DFT results

Q: What does a thermal average over PBEsol's bands (fitted to HSE06's, with spin-orbit coupling) give for NaTaSe2 (space group P6_3/mmc) (carriers: electrons)?
A: The electron conductivity effective mass (HSE06) is 0.507 m₀.